Calculated properties

formula & case & method & remark & kt² [%] \\
\hline
wz-Zn$_{0.67}$Mg$_{0.33}$O with a cation-site Ca concentration of 16.7% & cell and ions relaxed to zero stress, single Zn$_{24}$Mg$_{16}$Ca$_{8}$O$_{48}$ SQS cell & PBEsol & not checked against measurements & 21.4 \\